Computed values

With rev-vdW-DF2, we obtain for cyclo[C(CH2CH2)CHCHCHCH]* on Ru(10-11) a minimum adsorbate–surface C–Ru distance of 2.15 Å, a minimum adsorbate–surface H–Ru distance of 1.99 Å, an intramolecular C–H bond length of the adsorbed species of 1.15 Å and a largest C-C bond length inside the adsorbate of 1.53 Å.